At the AM05 level, CdMg₄Pt₃ (P4/mmm) (remark: doubtful: it includes the strain energy of another functional's geometry) shows an E_form of -0.61 eV atom⁻¹.

According to HSE06 hybrid DFT, FeGaSn (Pmmm) (remark: not the ground state; doubtful: it includes the strain energy of another functional's geometry) has an E_form of 0.56 eV atom⁻¹.

According to HSE06 hybrid DFT, SiSn (P4122) has an E_form of 0.16 eV atom⁻¹.

According to PBE+U, KCoNiF6 (Imma) has an E_form of -2.48 eV atom⁻¹.

According to r2SCAN meta-GGA, BaP₂Ti (R3̄m) has an E_form of -1.10 eV atom⁻¹.

At the HSE06 hybrid DFT level, Co4Au (I4/m) (spins ferromagnetic) (remark: doubtful: it includes the strain energy of another functional's geometry) shows an E_form of 0.06 eV atom⁻¹.

At the HSE06+D3(BJ) level, TaTe₂ (R3̄m) shows an E_form of -0.41 eV atom⁻¹.

According to r2SCAN+D3(BJ), Sn3PtS2Se6 (P2/m) has an E_form of -0.45 eV atom⁻¹.

At the vdW-DF3-opt2 level, MgRhSc₂ (P4/mmm) shows an E_form of -0.53 eV atom⁻¹.

According to SevenNet-0 (machine-learned potential), HfO₆PbSr₂ (R3) has an E_form of -2.58 eV atom⁻¹.

According to DFT (PBEsol), P₂ScSm (R3̄m) has an E_form of -1.40 eV atom⁻¹.

According to HSE06 hybrid DFT, GeSi₅Sn₂ (P1) has an E_form of 0.13 eV atom⁻¹.

At the DFT (PBEsol) level, Hf₂InV (P4/mmm) shows an E_form of -0.10 eV atom⁻¹.

According to HSE06 hybrid DFT, Pt₅SiZn (P4/mmm) has an E_form of -0.63 eV atom⁻¹.

According to LAK, Ag₄MnPd₃ (Immm) (ferromagnetically ordered) (remark: doubtful: it includes the strain energy of another functional's geometry) has an E_form of -0.13 eV atom⁻¹.

According to r2SCAN+D3(BJ), AuF₂Li (R3̄m) (remark: doubtful: it includes the strain energy of another functional's geometry) has an E_form of -1.96 eV atom⁻¹.

At the MACE-MPA-0 (machine-learned potential) level, RhCoNi2Cu2 (Cm) shows an E_form of 0.06 eV atom⁻¹.

According to r2SCAN meta-GGA, Ti4Cu3 (I4/mmm) has an E_form of -0.12 eV atom⁻¹.

At the r2SCAN+rVV10 level, PtTe₄Ti (P2/m) (remark: doubtful: it includes the strain energy of another functional's geometry) shows an E_form of -0.54 eV atom⁻¹.

At the MACE-MPA-0 (machine-learned potential) level, LaMgNi₂Sn₂ (P3̄m1) shows an E_form of -0.50 eV atom⁻¹.

According to r2SCAN+rVV10, V6NiP (P3) (remark: doubtful: it includes the strain energy of another functional's geometry) has an E_form of -0.42 eV atom⁻¹.

According to r2SCAN meta-GGA, Ca2LuRuO6 (C2/m) has an E_form of -2.75 eV atom⁻¹.

At the rev-vdW-DF2 level, AlInO₅Sc₂ (P3m1) shows an E_form of -2.89 eV atom⁻¹.

According to DFT (PBEsol), LaPbZr₂ (Cmcm) has an E_form of -0.34 eV atom⁻¹.

According to DFT (PBEsol), Cu₂HgSSiTe₃ (Pc) has an E_form of -0.15 eV atom⁻¹.

According to MACE-MPA-0 (machine-learned potential), AlFeLa₂Se₆ (Fm3̄m) has an E_form of -0.99 eV atom⁻¹.

According to MS1, AsO₄Sc₄ (I4/m) (remark: doubtful: it includes the strain energy of another functional's geometry) has an E_form of -2.87 eV atom⁻¹.

At the DFT-LDA level, Nb₄Ni₃Rh (Pmmm) (remark: doubtful: it includes the strain energy of another functional's geometry) shows an E_form of -0.21 eV atom⁻¹.

According to r2SCAN meta-GGA, CaPd3B (Pm-3m) has an E_form of -0.56 eV atom⁻¹.

According to DFT (PBEsol), CrN₃VZr (P3m1) has an E_form of -1.14 eV atom⁻¹.

At the rev-vdW-DF2 level, MoPdTe4 (Cm) shows an E_form of -0.16 eV atom⁻¹.

According to DFT-LDA, Al₂Ca₂InS₈V (P4̄2m) (remark: doubtful: it includes the strain energy of another functional's geometry) has an E_form of -1.28 eV atom⁻¹.